| Formula | Case | Functional | Remark | Interstitial N E_m ∥ [-111] [eV] | Interstitial N E_m ∥ [1-12] [eV] |
|---|---|---|---|---|---|
| N diffusion along the coincidence interface of Mo(110) with N-terminated TiN(111) | 14:13 lattice match, 0.8° rotation, strains of 0.2% and -2.7% in TiN | RPBE | the same calculation in r2SCAN missed its lab check; an idealized interface | 1.94 | 1.94 |